Simulation summary

Formula & System & Theory & Remark & Initial-state contribution to the In 1s binding energy shift from the average over In atoms in the defect-free film [eV] & Change in the atom's initial-state In 1s binding energy on introducing the defect [eV] \\
\hline
amorphous InGaZnO$_{4}$ (a-InGaZnO$_{4}$) & In atom (bonded to 6 O; 2.60 Å from the defect) at interstitial H (charge +1; as a hydroxyl; nearest metals In at 2.6 Å, In at 2.7 Å, Ga at 3.0 Å, Ga at 3.0 Å and Zn at 3.4 Å) & r2SCAN & not checked against measurements; a learned potential made the glass; without the cell's charged background, about 0.2 eV higher per unit of positive charge; with the core hole its sign may differ & -0.28 & -0.11 \\